Calculated properties

At the r2SCAN + spin-orbit coupling level, positive charge carriers (holes) in Ga(NH3)F3 (space group Aem2, No. 39) (remark: The holes are so heavy that they may hop rather than move in bands, which the calculation assumes) shows a (S²σ/τ)_max at room temperature of 19 ×10¹⁰ W/(m K² s), a (S²σ/τ)_max at T = 600 K of 20 ×10¹⁰ W/(m K² s) and a (S²σ/τ)_max at T = 900 K of 20 ×10¹⁰ W/(m K² s).